PBEsol on HSE06 geometries run on hexagonal La2O3 (space group P-3m1), N on O's site next to Zr on La's site, charge +1, spin 1/2, on the O site with 6 La at a mean 2.73 Å, about C1 symmetry, nucleus: La with 6 O at 2.36 to 2.81 Å and 1 N at 2.64 Å, 2.64 Å from the atom with the most spin (remark: this charge is never the stable one; the isotropic part lacks core polarization) finished: ¹³⁹La isotropic hyperfine coupling constant = 106 MHz, lanthanum-139 axial hyperfine parameter b (with A∥ = a + 2b) = 43.8 MHz